[r2SCAN] tetragonal Hf2TiN3 (I4/mmm): formation energy per atom = -1.90 eV atom⁻¹
[r²SCAN+rVV10] TlCaLaBr6 (P-31c): formation energy per atom = -1.95 eV atom⁻¹
[r²SCAN+rVV10] triclinic C11H8FNO (P-1): formation energy per atom = -0.17 eV atom⁻¹
[r²SCAN+rVV10] trigonal TiTa2Se2S4 (P3m1): formation energy per atom = -1.17 eV atom⁻¹